{"compound": "CdSrBa2S4", "space_group": "P2/m", "method": "PBEsol", "transverse speed of sound in a polycrystal [km/s]": 2.193, "elastic Debye temperature [K]": 243.1}
{"compound": "Zr4TiNb3Ge4", "space_group": "I-42m", "method": "PBEsol", "transverse speed of sound in a polycrystal [km/s]": 2.864, "elastic Debye temperature [K]": 364.1}
{"compound": "Ga3AlSbAs3", "space_group": "Pmm2", "method": "PBEsol", "transverse speed of sound in a polycrystal [km/s]": 2.765, "elastic Debye temperature [K]": 316.2}
{"compound": "Cd2ZnBeSeTe3", "space_group": "Amm2", "method": "PBEsol+U", "transverse speed of sound in a polycrystal [km/s]": 1.917, "elastic Debye temperature [K]": 211.4}